Computed values

[r2SCAN meta-GGA] rhombohedral CsScHf₃N₅ (R3m): shear modulus = 101 GPa, E = 250 GPa
[r2SCAN+rVV10] hexagonal WMoSe₂S₂ (P6̄m2): shear modulus = 31 GPa, E = 78 GPa
[r2SCAN meta-GGA] tetragonal LiCoPt₂ (P4/mmm): shear modulus = 61 GPa, E = 155 GPa
[r2SCAN meta-GGA] monoclinic Sc₄SeS₄ (C2/m): shear modulus = 49 GPa, E = 120 GPa